DFT results

HSE06 ΔSCF on r²SCAN+rVV10 geometries run on hydroxylated monoclinic HfO2 (-111) facet with 2.3 terminal OH and 2.3 μ-OH groups per nm², C atom (in C8H11O2Si; bonded to H and 2 C; one of 5 alike) of the adsorbed product of the step O-H* + SiPh(OMe)3 → O-SiPh(OMe)2* + MeOH, adsorbed at an areal density of 0.76/nm² (remark: not checked against measurements; the product may have lower forms) finished: core-level C 1s binding-energy shift (relative to C bonded to H and 2 C in gaseous SiPh(OMe)3, a mean over 2 such atoms) = -0.56 eV
HSE06 ΔSCF on r²SCAN+rVV10 geometries run on hydroxylated α-cristobalite SiO2(101) (single silanols, 4.9 OH/nm²), C atom (in C10H11HfO; bonded to H, 2 C and Hf; one of 10 alike) of the adsorbed product of the step O-Hf(C5H5)2Cl* + H2O → O-Hf(C5H5)2(OH)* + HCl (earlier: HfCp2Cl2 binds at O-H and loses Cl as HCl), adsorbed at an areal density of 0.61/nm² (remark: not checked against measurements; the product may have lower forms) finished: core-level C 1s binding-energy shift (relative to C bonded to H, 2 C and Hf in gaseous HfCp2Cl2) = -0.18 eV
HSE06 ΔSCF on r²SCAN+rVV10 geometries run on pristine α-Al2O3(0001), C atom (bonded to H and 2 C; one of 3 alike) of intact adsorbed pyridine, adsorbed at an areal density of 0.73/nm² (remark: not checked against measurements; less sure, as electrons probably drifted into a level that the hole pulls down) finished: ΔBE(C 1s) relative to C bonded to H and 2 C in gas-phase pyridine, 3-atom average = 0.60 eV
HSE06 ΔSCF on r²SCAN+rVV10 geometries run on amorphous Si3N4 bearing 4.3 NH2 groups and 4.3 NH groups per square nanometer, C atom (in a molecule with no bond to the surface; bonded to H, O and 2 C) of intact adsorbed iPrOH, adsorbed at an areal density of 0.86/nm² (remark: not checked against measurements; one small patch, and a learned potential made the glass; the surface is metastable, as it has a lower form) finished: core-level C 1s binding-energy shift relative to C bonded to H, O and 2 C in gaseous iPrOH = -1.47 eV
r²SCAN ΔSCF on r²SCAN+rVV10 geometries run on bare Si(100), with buckled dimers (p(2×2)), C atom (bonded to 3 H and C; one of 4 alike) of intact adsorbed SiH2(NEt2)2, coverage 0.42 per nm² (remark: not checked against measurements; partly dissociated, with a bond stretched by over 18%; at best metastable, as a reacted form is lower) finished: ΔBE(C 1s) relative to the C bonded to 3 H and C in gaseous bis(diethylamino)silane = -0.11 eV, initial-state part of the C 1s shift (relative to C bonded to 3 H and C in gaseous SiH2(NEt2)2) = 1.29 eV, final-state (screening) part of the C 1s shift (relative to C bonded to 3 H and C in gaseous SiH2(NEt2)2) = -1.40 eV